| Crystal | Symmetry | Theory | Calculated energy band gap [eV] |
|---|---|---|---|
| Ruddlesden-Popper Ba₂ZrO₄ | #139 | HSE06 | 4.6 |